Simulation summary

Task: estimate the r²SCAN+rVV10 result for Ac3AlS6 (Cmc21, no. 36).
Answer: mean Bader basin volume (Al) 5.4 Å³, mean Bader basin volume (Ac) 24.9 Å³ and mean Bader basin volume (S) 33.6 Å³

Q: What does r²SCAN+U give for Li2SrVCl6 (R3, no. 146)?
A: The electron density of states mass is 11 m_e, the effective density of conduction states at 300 K is 9.5e+20 per cm³, the distance to the next conduction band of its spin is 0.00 eV, the distance to the conduction bottom of the other spin is 0.87 eV, the hole mass is 16 m_e and the hole density of states mass is 15 m_e.

Q: What does DFT-HSE06 give for NZP-type RbHf2(PO4)3?
A: The theoretical band gap is 7.07 eV.

Q: What does DFT-r2SCAN give for Bi8Ti4O21 (C2, no. 5)?
A: The electrons per atom (filled shells, Bi 6s) is 1.7, the band centre from the valence band top (filled shells, Bi 6s) is -8.17 eV, the electrons per atom (filled shells, Bi 6p) is 1.3, the band centre from the valence band top (filled shells, Bi 6p) is -3.69 eV, the electrons per atom (filled shells, Ti 3d) is 2.0 and the band centre from the valence band top (filled shells, Ti 3d) is -3.13 eV.